{"compound": "Sc2Ru2GeSi", "space_group": "Pmn2_1", "method": "PET-OMAD-S (machine-learned potential)", "softest optical mode frequency at q = 0 (negative if unstable) [cm^-1]": 101.2}